{"formula": "tetragonal polymorph of Hf0.5Zr0.5O2 (P42/nmc)", "case": "clamped to the polar phase's (011) plane at 0% biaxial strain, in its own lowest orientation, one quasi-random Hf16Zr16O64 cell", "xc": "r²SCAN+rVV10", "remark": "not checked against measurements", "⟨ε_∞⟩": 4.91}
{"formula": "tetragonal (P42/nmc) HfO2 with Y on 12.5% of the cation sites and compensating vacancies on 3.12% of the O sites, with the dopants clustered on neighbouring sites", "case": "stress-free, Hf28Y4O62 cell", "xc": "PBEsol", "remark": "not checked against measurements; the tetragonal cell is distorted, and is tetragonal only on average; the cell is held, and may deform if free", "⟨ε_∞⟩": 5.02}
{"formula": "t-Hf0.75Zr0.25O2:Sr (P42/nmc) with 6.25% Sr on the cation sublattice and 3.12% charge-compensating V_O on the O sublattice", "case": "stress-free, one quasi-random Hf23Zr7Sr2O62 cell", "xc": "r²SCAN+rVV10", "remark": "not checked against measurements; the tetragonal cell is distorted, and is tetragonal only on average", "⟨ε_∞⟩": 4.71}
{"formula": "m-phase HfO2 (P21/c) with a titanium content of 12.5% of all cations", "case": "stress-free, one quasi-random Hf28Ti4O64 cell", "xc": "r²SCAN+rVV10", "remark": "not checked against measurements", "⟨ε_∞⟩": 4.84}
{"formula": "tetragonal (P42/nmc) Hf0.5Zr0.5O2 with La on 12.5% of the cation sites and compensating vacancies on 3.12% of the O sites", "case": "clamped to the polar phase's (111) plane at -2% biaxial strain, in its own lowest orientation, one quasi-random Hf14Zr14La4O62 cell", "xc": "r²SCAN+rVV10", "remark": "not checked against measurements; the tetragonal cell is distorted, and is tetragonal only on average", "⟨ε_∞⟩": 4.84}
{"formula": "monoclinic P21/c Hf0.75Zr0.25O2 with 12.5% cation-site La doping and 3.12% of O sites vacant for charge compensation", "case": "stress-free, one quasi-random Hf21Zr7La4O62 cell", "xc": "LDA", "remark": "not checked against measurements", "⟨ε_∞⟩": 4.99}
{"formula": "t-Hf0.5Zr0.5O2:Gd (P42/nmc) with 6.25% Gd on the cation sublattice and 1.56% charge-compensating V_O on the O sublattice", "case": "clamped to the polar phase's (111) plane at 0% biaxial strain, in its own lowest orientation, one quasi-random Hf15Zr15Gd2O63 cell", "xc": "LDA", "remark": "not checked against measurements; the tetragonal cell is distorted, and is tetragonal only on average", "⟨ε_∞⟩": 5.31}
{"formula": "P21/c Hf0.5Zr0.5O2 with 12.5% of the cations replaced by In and 12.5% by Ta", "case": "stress-free, one quasi-random Hf12Zr12In4Ta4O64 cell", "xc": "HSE06", "remark": "not checked against measurements", "⟨ε_∞⟩": 4.43}
{"formula": "monoclinic P21/c ZrO2 with 9.38% cation-site Co doping and 4.69% of O sites vacant for charge compensation", "case": "stress-free, one quasi-random Zr29Co3O61 cell", "xc": "r²SCAN+rVV10", "remark": "not checked against measurements", "⟨ε_∞⟩": 4.82}
{"formula": "polar orthorhombic (Pca21) ZrO2 with Si on 3.12% of the cation sites", "case": "stress-free, one quasi-random Zr31SiO64 cell", "xc": "HSE06", "remark": "not checked against measurements", "⟨ε_∞⟩": 4.64}
{"formula": "m-phase Hf0.25Zr0.75O2 (P21/c) with a germanium content of 6.25% of all cations", "case": "stress-free, one quasi-random Zr23Hf7Ge2O64 cell", "xc": "LDA", "remark": "not checked against measurements", "⟨ε_∞⟩": 5.19}
{"formula": "polar orthorhombic (Pca21) Hf0.5Zr0.5O2 with Ti on 6.25% of the cation sites", "case": "stress-free, one quasi-random Hf15Zr15Ti2O64 cell", "xc": "HSE06", "remark": "not checked against measurements", "⟨ε_∞⟩": 4.63}
{"formula": "monoclinic (P21/c) HfO2 with Y on 6.25% of the cation sites, Si on 3.12% of the cation sites and compensating vacancies on 1.56% of the O sites", "case": "stress-free, one quasi-random Hf29Y2SiO63 cell", "xc": "LDA", "remark": "not checked against measurements", "⟨ε_∞⟩": 4.85}
{"formula": "P21/c HfO2 with 12.5% of the cations replaced by Lu and 12.5% by Ta", "case": "stress-free, one quasi-random Hf24Lu4Ta4O64 cell", "xc": "PBEsol", "remark": "not checked against measurements", "⟨ε_∞⟩": 5.04}
{"formula": "polar orthorhombic (Pca21) Hf0.5Zr0.5O2 with Dy on 6.25% of the cation sites and compensating vacancies on 1.56% of the O sites", "case": "stress-free, one quasi-random Hf15Zr15Dy2O63 cell", "xc": "PBEsol", "remark": "not checked against measurements", "⟨ε_∞⟩": 5.25}
{"formula": "polar o-Hf0.5Zr0.5O2 with 6.25% of the cations replaced by Sr and 3.12% of the O sites left vacant as compensation", "case": "(111) film at +2% biaxial strain, one quasi-random Hf15Zr15Sr2O62 cell", "xc": "r²SCAN+rVV10", "remark": "not checked against measurements", "⟨ε_∞⟩": 4.76}